NO surface species on a Ni2Al3(10-11) slab with aluminum termination
functional: detailed balance with unit sticking on rev-vdW-DF2
remark: this method missed its lab check on binding energies
log10(k_des/s⁻¹) at 200 °C: -26.7
log10(k_des/s⁻¹) at 300 °C: -19.0
log10(k_des/s⁻¹) at 400 °C: -13.7